DFT results

r2SCAN+rVV10 run on ordered Mg0.5Zn0.5Se [No. 122] finished: electron density of states mass = 0.18 m_e, effective density of conduction states at 300 K = 1.9e+18 per cm³, distance to the next conduction band = 0.82 eV, hole mass = 0.94 m_e, hole density of states mass = 2.5 m_e, effective density of valence states at 300 K = 9.7e+19 per cm³
r²SCAN run on Ba2PrRuO6 [No. 225] finished: electron density of states mass = 1.5 m_e, effective density of conduction states at 300 K = 4.4e+19 per cm³, distance to the next conduction band of its spin = 0.50 eV, hole mass = 2.7 m_e, hole density of states mass = 3.5 m_e, effective density of valence states at 300 K = 1.6e+20 per cm³
r2SCAN+rVV10 run on CsAgIn2Cl8 [R-3] finished: electron density of states mass = 0.50 m_e, effective density of conduction states at 300 K = 8.8e+18 per cm³, distance to the next conduction band = 0.80 eV, hole mass = 16 m_e, hole density of states mass = 19 m_e, effective density of valence states at 300 K = 2e+21 per cm³
r²SCAN run on LiZn2F5 [No. 63] finished: electron density of states mass = 0.55 m_e, effective density of conduction states at 300 K = 1e+19 per cm³, distance to the next conduction band = 1.34 eV, hole mass = 3.2 m_e, hole density of states mass = 7.2 m_e, effective density of valence states at 300 K = 4.9e+20 per cm³
r²SCAN run on Ba4NpHf3O12 [No. 229] finished: electron density of states mass = 12 m_e, effective density of conduction states at 300 K = 1e+21 per cm³, distance to the next conduction band of its spin = 0.33 eV, hole mass = 28 m_e, hole density of states mass = 12 m_e, effective density of valence states at 300 K = 1.1e+21 per cm³
r2SCAN+rVV10 run on CsLiSnS2 [No. 12] finished: electron density of states mass = 0.67 m_e, effective density of conduction states at 300 K = 1.4e+19 per cm³, distance to the next conduction band = 0.41 eV, hole mass = 1.6 m_e, hole density of states mass = 2.9 m_e, effective density of valence states at 300 K = 1.3e+20 per cm³
r2SCAN+rVV10 run on Cs4RbK3Br8 [No. 166] finished: electron density of states mass = 0.38 m_e, effective density of conduction states at 300 K = 6e+18 per cm³, distance to the next conduction band = 0.55 eV, hole mass = 3.7 m_e, hole density of states mass = 6.2 m_e, effective density of valence states at 300 K = 3.8e+20 per cm³
r²SCAN run on Ba3GaO4F [I4/mcm] finished: electron density of states mass = 2.0 m_e, effective density of conduction states at 300 K = 7.3e+19 per cm³, distance to the next conduction band = 0.23 eV, hole mass = 4.8 m_e, hole density of states mass = 7.1 m_e, effective density of valence states at 300 K = 4.8e+20 per cm³